DFT (r2SCAN) predicts that La2Ni2Zn (space group Immm) has an energy of formation of -0.32 eV/atom.
DFT (r2SCAN) gives monoclinic ordered Zr0.5Ti0.5C (space group C2/m) (without spin polarization) an energy of formation of -0.91 eV/atom.
r2SCAN+rVV10 predicts that tetragonal In7IrAs8S32 (space group I-4) has an energy of formation of -0.26 eV/atom.
DFT (r2SCAN) predicts that LiMg6ScO8 (space group P4/mmm) has an energy of formation of -3.02 eV/atom.
DFT (PBEsol) gives hexagonal ZrTc2 (space group P63/mmc) an energy of formation of -0.31 eV/atom.
r2SCAN+rVV10 predicts that orthorhombic TiNbB2 (space group Amm2) has an energy of formation of -0.90 eV/atom.
DFT (r2SCAN) predicts that cubic MgZr3 (space group Pm-3m) has an energy of formation of 0.04 eV/atom.
DFT (r2SCAN) predicts that hexagonal ThFeCo4 (space group P-6m2) has an energy of formation of -0.05 eV/atom.
r2SCANh gives hexagonal Mg2Ti3O8 (space group P63mc) an energy of formation of -3.25 eV/atom.
DFT (r2SCAN) predicts that orthorhombic Tl2Cu2S3 (space group Pnma) has an energy of formation of -0.32 eV/atom.
DFT (r2SCAN) predicts that tetragonal MnCo2Ga3 (space group P4/mmm) (without spin polarization) has an energy of formation of 0.01 eV/atom.
DFT (r2SCAN) gives TaBeB (space group P63/mmc) an energy of formation of -0.71 eV/atom.
DFT (r2SCAN) gives LiPdBi (space group F-43m) an energy of formation of -0.41 eV/atom.
hybrid DFT (HSE06) predicts that alpha-Fe2O3 (space group R-3c) has an energy of formation of -1.76 eV/atom. In experiments on it, the formation enthalpy is -825.5 kJ/mol (298 K).
DFT (r2SCAN) gives LuSnSbO6 (space group P312) an energy of formation of -2.33 eV/atom.
r2SCAN+rVV10 predicts that monoclinic Sr2HgZn2(PO4)2(TeO3)2 (space group P21/c) has an energy of formation of -2.12 eV/atom.